Formula  Space group  Functional  Result
Tl₂Pd₃PtS₆  P3̄m1  r2SCAN  me* in the ab plane 0.46 m0; electron effective mass along the c axis 0.75 m0
BaScCo₄P₄  P4/mmm  r2SCAN  interband ε2 at 0.5 eV 41; interband ε2 at 0.75 eV 39; interband ε2 at 1 eV 29; interband ε2 at 1.25 eV 20; interband ε2 at 1.5 eV 15; interband ε2 at 2 eV 11
Bi2NiUO8  Cmmm  r2SCAN+U  magnitude of the Ni spin magnetic moment with spin-orbit coupling 1.70 μ_B
C14H18ClCuN4S2  P-1  r2SCAN+rVV10  E_form -0.12 eV per atom
Mg₂GaAs  Cm  r2SCAN  avg. Im ε_inter for λ from 800 to 2500 nm 7.5
PuHSe  P6̄m2  r2SCAN  Pu–H nearest-neighbor distance 2.27 angstrom; Pu–Se nearest-neighbor distance 3.02 angstrom
ZnCoGe2O6  P-1  r2SCAN+U  DOS effective mass md* of the conduction band 0.32 m0; CB effective density of states at room temperature 4.6e+18 per cm³; energy offset of the next same-spin conduction band 1.40 eV; hole density-of-states effective mass 21 m0; effective density of states at the valence band edge at room temperature 2.5e+21 per cm³; energy separation to the next valence band of the same spin 0.01 eV
AgCuScF₆  C2/c  r2SCAN+U  magnetic moment per atom 0.11 μ_B/atom
TiPdCuAu  I4̄m2  r2SCAN  K0 171 GPa
SrMgZn₂Ga  I4mm  r2SCAN  wavelength of the reflectance dip 490 nm; dip reflectivity R_dip 51 %
RuRhGa₂  Fm3̄m  r2SCAN  density of states at the Fermi energy 0.25 per eV per atom
Sc₃Cu₈Ag  P3m1  r2SCAN  scandium 3d density of states at the Fermi energy per eV per scandium atom 1.20; copper 3d density of states at the Fermi energy per eV per copper atom 0.16; silver 4d density of states at the Fermi energy per eV per silver atom 0.039